According to r2SCAN+rVV10, the reaction [C6H6N]* + HfCl4 → Cl* + [C6H6N]HfCl3 at a full inhibitor layer of aniline (bound by aniline + OH* → C6H6N* + H2O; 4.6 per nm²) on hydroxylated monoclinic HfO2(-111), with 2.3 terminal OH and 2.3 bridging OH per nm² (1.31 nm² cell) (remark: an unconfirmed saddle) has a reacting Hf-N distance at the transition state (shorter of two) of 2.23 Å, a reacting Hf-N distance at the transition state (longer of two) of 3.46 Å, a reacting Cl-Hf distance at the transition state (shorter of two) of 2.93 Å and a reacting Cl-Hf distance at the transition state (longer of two) of 3.57 Å.